Calculations on FrKLiAuTe2 in P3m1, trigonal with HSE yield a theoretical band gap of 0.22 eV.

With GW (G0W0@r2SCAN), we obtain for Ca2Hf2S3O3 in Fmm2, orthorhombic (keeping the Ca2Ti2S3O3 lattice) a theoretical band gap of 3.47 eV.

Calculations on Mo3CAs in Cmcm, orthorhombic (biaxially strained by +0.5% in the (001) plane) with DFT-LDA yield a theoretical band gap of 0.00 eV.

Calculations on C7H7ClO4 in P-1, triclinic (at 0.5 GPa) with rVV10 yield a theoretical band gap of 2.52 eV.

Calculations on rhombohedral perovskite KNbO3 (biaxially strained by -2% in the (10-10) plane) with GGA-PBEsol yield a theoretical band gap of 1.72 eV.

Calculations on BaSrBi4O12 (barium strontium bismuth oxide) in C2/m, monoclinic with DSH yield a theoretical band gap of 3.77 eV.

Calculations on the Ni-Au-Ga compound Ni3Au2Ga in Cmmm, orthorhombic with r²SCAN yield a theoretical band gap of 0.00 eV.

Calculations on Ru4Pt3 in Imm2 with GGA-PBEsol yield a theoretical band gap of 0.00 eV.

Calculations on V2CSb in P63/mmc with HSE yield a theoretical band gap of 0.00 eV.

With HSE06@PBE, we obtain for Tl3AsSe3 in R3m (+2.25% uniaxial strain along [1-100], other dimensions held) a theoretical band gap of 1.01 eV. Measurements on unstrained Tl3AsSe3 (R3m) find a band gap of 1.3 eV.

Calculations on C8H6Br2N2 in Pca2_1, orthorhombic with HSE06+D3 yield a theoretical band gap of 4.10 eV.

Calculations on octahydridosilsesquioxane (Si2O3H2) with DD-RSH-CAM yield a theoretical band gap of 11.22 eV.

Calculations on CsRbAu2SSe in Amm2, orthorhombic with r²SCAN yield a theoretical band gap of 1.68 eV.

Calculations on CH3N3O2S in P-1, triclinic with r2SCAN+rVV10 yield a theoretical band gap of 4.47 eV.

Calculations on La2C2N4O in C2/c, monoclinic with HSE yield a theoretical band gap of 4.57 eV.

With TPSS, we obtain for Mg2AgAlS4 (magnesium silver aluminum sulfide) in Aem2, orthorhombic a theoretical band gap of 1.86 eV.